First-principles data

fourth transition state in the aqueous cleavage of the Si-Si bond of Si(SiH3)(OH)2-SiH3 (a cluster model of silicon) by HF2⁻, 4 further explicit waters, etchant at 1 mol/L, associative path; at this point: 3 H transfers by B3LYP-D4/C-PCM -> distance between the central Si and the leaving Si 4.003 Å, absolute value of the imaginary frequency 764 cm-1